Calculated properties

Sn2Mn3V3 [Pm] / MACE-MPA-0 (machine-learned potential) / enthalpy of formation -0.02 eV per atom
AlCo2O4 [Imma] / LAK (remark: not the ground state) / magnetic moment 0.99 Bohr magnetons per atom
skippenite (Bi2Se2Te), +0.8% axial strain in the [11-20] direction / GFN1-xTB (tight binding) / E(ε) − E(0) 0.214 meV atom⁻¹ / uniaxial stress (tension positive) 0.307 GPa
Cd4CCl4 [I4/mmm] / GGA-PBEsol / CBM effective mass 0.13 m0